With dielectric-dependent PBE0, we obtain for a-Zr0.8Ga0.2O1.9 deposited on single-layer MoS2 (remark: a learned potential made the glass; this method failed its lab check) a calculated insulator gap of 5.533 eV.
Calculations on a-Ta0.6Si0.4O2.3 deposited on single-layer MoTe2 with dielectric-dependent PBE0 (remark: a learned potential made the glass; this method failed its lab check) yield a calculated insulator gap of 6.379 eV.
Calculations on amorphous Tm2O3 on monolayer WSe2 with dielectric-dependent PBE0 (remark: a learned potential made the glass; this method failed its lab check; 4f levels left out) yield a calculated insulator gap of 5.657 eV.
Calculations on a-La0.7Ba0.3O1.16N0.13 deposited on GaN with dielectric-dependent PBE0 (remark: a learned potential made the glass) yield a calculated insulator gap of 3.125 eV.